## NbZrC$_2$ [P4/mmm]
r2SCAN results
ρ: 7.15 g/cm^3
E$_{hull}$ (compound itself excluded from the hull): 33 meV/atom
energy of cohesion: 7.65 eV atom⁻¹
electronic DOS g(E$_F$): 0.30 per eV per atom

## MgHf(BO3)2 [R-3]
r2SCAN+rVV10 results
mean atomic volume: 9.7 A^3/atom

## Ti$_3$La$_2$O$_9$ [P2$_1$/m], gap: own, wavelength: 589, thickness: 500
r2SCAN results
calculated energy of the absorption threshold above the fundamental gap: 0.25 eV
calculated Kane energy E$_P$ of the lowest direct interband transition: 0.00 eV
index of refraction at 589 nm: 2.38
Δn(589 nm): 0.095

## α-lead tetrafluorostannate
r2SCAN+rVV10 results
rigidity modulus: 13 GPa
Young's modulus: 36 GPa

## IrRhSrP$_2$ [P3$_2$21]
HSE06 results
calculated minimum direct band gap: 0.62 eV

## In$_3$Ni$_2$Sc$_3$ [P$\bar{6}$2m]
r2SCAN results
net spin moment: 0.00 μ_B/atom

## PbCd$_3$Rh$_4$ [Im$\bar{3}$m]
PBEsol results
K$_0$: 165 GPa

## Ge4Se3S [P-1]
r2SCAN+D4 results
K$_0$: 26 GPa

## AlZn$_2$AgTe$_4$ [I$\bar{4}$2m], (001) surface
r2SCAN+rVV10 results
surface energy per unit area: 0.48 J m-2

## Bi$_4$Pb$_7$Te$_{13}$ [P$\bar{1}$], temperature: 600, carriers: electrons, doping: 19
strained cells' stresses (r2SCAN+rVV10) results
longitudinal elastic modulus (AMSET input): 60 GPa

## Hf4Te3Se5 [R3m]
r2SCAN results
calculated bandgap energy: 0.00 eV

## GaZn$_2$AgTe$_4$ [I$\bar{4}$2m], temperature: 600, bands: hse06, carriers: holes, doping: 19
AMSET without the carriers' screening of phonons (r2SCAN's bands fitted to HSE06's, with spin-orbit coupling) results
AMSET-predicted Seebeck coefficient α at n$_h$ = 10¹⁹ cm⁻³ and T = 600 K: 365 μV/K
(S²σ)_max for hole doping (AMSET, T = 600 K): 16.5 μW/(cm K²)
peak thermoelectric power factor (PF) for holes along the most favorable axis calculated with AMSET at 600 K: 16.7 μW/(cm K²)
p-type power factor anisotropy at 600 K (AMSET, best-axis peak over worst-axis value at the same doping): 1.0
peak p-type ZT at 600 K with an assumed lattice thermal conductivity: 0.64

## KAsP$_2$O$_7$ [P$\bar{1}$], NSP calculation
r2SCAN results
calculated minimum direct band gap: 5.34 eV

## potassium tantalum oxide [Pm$\bar{3}$m]
r2SCAN results
net spin moment: 0.00 μ_B/atom

## Ba8In8O19 [Cm]
r2SCAN results
κ$_{ph}$,a (300 K, r2SCAN BTE): 1.96 W m⁻¹ K⁻¹
lattice thermal cond. κ$_{latt}$ ∥ b (T = 300 K, r2SCAN, Boltzmann eq.): 1.69 W m⁻¹ K⁻¹
κ$_L$,c(300 K) from DFT (r2SCAN) + phonon BTE: 2.05 W m⁻¹ K⁻¹
mean free path above which phonons carry half of the heat at room temperature (Boltzmann transport, r²SCAN): 37.5 nm
isotopically pure average lattice thermal conductivity at room temperature (r2SCAN, BTE): 1.90 W m⁻¹ K⁻¹
τ$_{4ph}$⁻¹/τ$_{tot}$⁻¹ for heat-carrying modes (r2SCAN-BTE, T = 300 K): 9.2 %

## Sr4HfN4 [P-1]
HSE06 results
calculated minimum direct band gap: 1.88 eV